{"compound": "missing Si atom near the interface of SiO2 with Si(001) (model 3)", "system": "d = 0.6 Å into Si from interface 2, site coordinated by 2 O and 2 Si atoms", "method": "HSE06", "remark": "one site in one model; shallow levels aren't counted; includes a wider rearrangement of the stack", "stable charge with the Fermi level at the VBM of Si [e]": 1, "stable charge with the Fermi level at the CBM of Si [e]": 0.00}